Computed values

| Formula | Space group | Case | Functional | Result | observed |
|---|---|---|---|---|---|
| Hf4Cr2BN | P-3m1 | - | PBE | net magnetic moment 0.54 μB/atom | - |
| Gd2CoSi2 | C2/m, no. 12 | - | PBE+U | formation energy -0.71 eV/atom | - |
| SnSTe | R3m, no. 160 | under an applied pressure of 2 GPa | PBE+D3(BJ) | lattice constant a 3.844 Å; lattice constant c 17.13 Å; density 6.326 g/cm³; mean distance to the nearest neighbour 2.816 Å; mean distance from the Sn site to its 6 nearest neighbours 2.862 Å | - |
| GeSi2 | C2/m | +3% biaxial strain in the (001) plane | GFN1-xTB (tight binding) | volume 23.6 Å³/atom | - |
| Mo3ReS8 | P-6m2, no. 187 | +2% axial strain in the [11-20] direction | r²SCAN | theoretical band gap 0.00 eV | - |
| sphalerite-type cadmium(II) selenide | - | - | LDA | shear modulus (Hill average) 16.27 GPa; Young's modulus (Hill average) 44.64 GPa; energy relative to the wurtzite structure -1.80 meV/atom | CdSe (F-43m): Young's modulus 53 GPa (film, on GaSb (211)B substrate, nanoindentation); CdSe (P63mc): shear modulus 15 GPa (polycrystal, 298 K) |
| NaGeI3 | P21/m | - | LDA | mean electron effective mass 0.43 m_e | - |
| PbCl2-type barium dibromide | - | - | HSE06@PBE | theoretical band gap 5.54 eV | - |